Crystal & Symmetry & System & Method & Remark & Result \\
\hline
cubic MoCoSi & F$\bar{4}$3m & platinum incorporated on the cobalt sublattice, 1/8 substitution & DFT (PBEsol) & doubtful: the average over energy may be far from the value at the Fermi level itself, and can even change the other way & density of states within about 0.4 eV of the Fermi energy 1.056 states/eV per atom \\
orthorhombic LaNi$_{2}$Pt$_{2}$Ga$_{6}$ & Amm2 & - & DFT-LDA & - & density of states within about 0.4 eV of the Fermi energy 0.389 states/eV per atom \\
YIn7P8 & P4/mmm & far pair & DFT-LDA & - & density of states within about 0.4 eV of the Fermi energy 0.492 states/eV per atom \\
tetragonal CoPtPdCu & P4mm & iron incorporated on the copper sublattice, 1/8 substitution & DFT (r2SCAN) & - & density of states within about 0.4 eV of the Fermi energy 0.670 states/eV per atom; spin polarisation in the vicinity of the Fermi level -53.13 %; total magnetization of the cell 24.58 Bohr magnetons; max. atomic spin moment m$_{s}$ 3.479 Bohr magnetons \\
cubic Pd$_{3}$Cd & Pm$\bar{3}$m & - & DFT-LDA & - & density of states within about 0.4 eV of the Fermi energy 0.891 states/eV per atom \\
triclinic Ba$_{2}$Ru$_{7}$O$_{18}$ & P$\bar{1}$ & - & EV93 & doubtful & density of states within about 0.4 eV of the Fermi energy 0.554 states/eV per atom; spin polarisation in the vicinity of the Fermi level -7.91 %; max. atomic spin moment m$_{s}$ 1.257 Bohr magnetons \\
tetragonal Ba$_{2}$Ag$_{4}$InSn$_{3}$ & P$\bar{4}$m2 & - & BEEF-vdW & - & density of states within about 0.4 eV of the Fermi energy 0.521 states/eV per atom \\
Hf2TiTaN & P4/mmm & neutral Ta vacancy, 40-atom cell & DFT (PBEsol) & - & density of states within about 0.4 eV of the Fermi energy 0.768 states/eV per atom \\
tetragonal V$_{2}$Ir$_{9}$Zn & P4/mmm & titanium incorporated on the vanadium sublattice, 1/8 substitution & hybrid DFT (HSE06) & - & density of states within about 0.4 eV of the Fermi energy 0.544 states/eV per atom \\
monoclinic Pd$_{6}$CuAs & C2/m & gold incorporated on the copper sublattice, 1/4 substitution & DFT (PBEsol) & - & density of states within about 0.4 eV of the Fermi energy 0.795 states/eV per atom \\
NiGaF6 & R-3 & Ge substituting for Ga, 1 in 4 & vdW-DF2 & - & density of states within about 0.4 eV of the Fermi energy 0.271 states/eV per atom; spin polarisation in the vicinity of the Fermi level 49.55 %; total magnetization of the cell 5 Bohr magnetons; max. atomic spin moment m$_{s}$ 1.370 Bohr magnetons \\
cubic ZrRuCoGa & F$\bar{4}$3m & - & WC & - & density of states within about 0.4 eV of the Fermi energy 0.286 states/eV per atom \\
cubic ScTiMn$_{4}$ & F$\bar{4}$3m & neutral titanium-on-scandium antisite defect, 24-atom supercell & DFT (PBEsol) & - & density of states within about 0.4 eV of the Fermi energy 1.225 states/eV per atom; spin polarisation in the vicinity of the Fermi level 19.27 %; total magnetization of the cell 6.93 Bohr magnetons; max. atomic spin moment m$_{s}$ 0.509 Bohr magnetons \\
tetragonal ZrNi$_{2}$Si$_{2}$ & P4/nmm & - & DFT (PBEsol) & - & density of states within about 0.4 eV of the Fermi energy 0.478 states/eV per atom \\
triclinic Cu$_{7}$GaAl$_{4}$ & P$\bar{1}$ & neutral missing copper atom (next to 5 Al, 6 Cu and 1 Ga), 24-atom supercell & hybrid DFT (HSE06) & - & density of states within about 0.4 eV of the Fermi energy 0.191 states/eV per atom \\
trigonal Zr$_{3}$Pt$_{2}$AuAl$_{3}$ & P31m & neutral gold-on-aluminum antisite defect, 54-atom supercell & DFT (PBEsol) & - & density of states within about 0.4 eV of the Fermi energy 0.553 states/eV per atom \\
tetragonal ordered TiTa$_{0.5}$Nb$_{0.5}$C$_{2}$ & I4/mmm & neutral missing titanium atom, 32-atom supercell & r²SCAN+SOC & - & density of states within about 0.4 eV of the Fermi energy 0.258 states/eV per atom \\
trigonal HfZrC & P3m1 & neutral missing carbon atom, 27-atom supercell & mBEEF & - & density of states within about 0.4 eV of the Fermi energy 0.770 states/eV per atom \\
monoclinic ordered NbAs$_{0.25}$P$_{0.75}$ & Cm & carbon incorporated on the arsenic sublattice (site 1 of 2), 1/4 substitution & HISS & doubtful: the average over energy may be far from the value at the Fermi level itself, and can even change the other way & density of states within about 0.4 eV of the Fermi energy 0.183 states/eV per atom \\
orthorhombic TaCo$_{2}$ & Cmcm & - & DFT (PBEsol) & - & density of states within about 0.4 eV of the Fermi energy 1.419 states/eV per atom; max. atomic spin moment m$_{s}$ 0.000 Bohr magnetons \\
tetragonal V$_{2}$Pt$_{9}$Ag & P4/mmm & - & mBEEF & - & density of states within about 0.4 eV of the Fermi energy 0.881 states/eV per atom; spin polarisation in the vicinity of the Fermi level 27.32 %; max. atomic spin moment m$_{s}$ 1.507 Bohr magnetons \\
monoclinic Cu$_{2}$ZnGeSTe$_{3}$ & Cm & - & DFT (r2SCAN) & - & density of states within about 0.4 eV of the Fermi energy 0.109 states/eV per atom \\
tetragonal RuCo$_{2}$Al$_{3}$ & P4/mmm & manganese incorporated on the ruthenium sublattice, 1/4 substitution & vdW-DF-cx & - & density of states within about 0.4 eV of the Fermi energy 0.525 states/eV per atom; spin polarisation in the vicinity of the Fermi level -13.92 %; total magnetization of the cell 2.825 Bohr magnetons; max. atomic spin moment m$_{s}$ 2.717 Bohr magnetons \\
triclinic La$_{3}$Ga$_{3}$Al & P$\bar{1}$ & neutral missing lanthanum atom (next to 7 Ga and 4 La), 28-atom supercell & DFT (PBEsol) & - & density of states within about 0.4 eV of the Fermi energy 0.699 states/eV per atom \\
Hf2Bi & I4/mmm & - & DFT (PBEsol) & - & density of states within about 0.4 eV of the Fermi energy 0.772 states/eV per atom \\
monoclinic ordered InAs$_{0.4}$Sb$_{0.6}$ & C2/m & neutral missing indium atom (next to 3 As and 3 Sb), 30-atom supercell & hybrid DFT (HSE06) & - & density of states within about 0.4 eV of the Fermi energy 0.363 states/eV per atom \\
cubic YbHg & Pm$\bar{3}$m & neutral ytterbium-on-mercury antisite defect, 32-atom supercell & optPBE-vdW & doubtful & density of states within about 0.4 eV of the Fermi energy 0.553 states/eV per atom \\
tetragonal Nb$_{5}$Ru$_{3}$ & P4/mmm & neutral missing ruthenium atom (site 2 of 2), 32-atom supercell & mBEEF & - & density of states within about 0.4 eV of the Fermi energy 0.957 states/eV per atom \\
trigonal Y$_{3}$Sc$_{3}$IrTe$_{2}$ & P31m & - & r²SCAN+SOC & - & density of states within about 0.4 eV of the Fermi energy 0.911 states/eV per atom \\
tetragonal AgBF$_{5}$ & P4/n & - & DFT (r2SCAN) & - & density of states within about 0.4 eV of the Fermi energy 0.107 states/eV per atom \\
tetragonal Al$_{5}$N$_{4}$P & I$\bar{4}$m2 & neutral native nitrogen interstitial, 50-atom supercell & GAM & - & density of states within about 0.4 eV of the Fermi energy 0.060 states/eV per atom \\
ScAg8 & I4/mmm & neutral Sc interstitial, 27-atom cell & HSE12s & - & density of states within about 0.4 eV of the Fermi energy 0.391 states/eV per atom \\